Crystal; Symmetry; System; Method; Density of states within about 0.4 eV of the Fermi energy [states/eV per atom]; Strain energy [meV per atom]; Average in-plane normal stress (+ tensile, − compressive) [GPa]
NbWSe4; P-3m1; biaxially strained by -2.4% in the (0001) plane; r2SCAN+D3(BJ); 0.387; 17.80; -5.716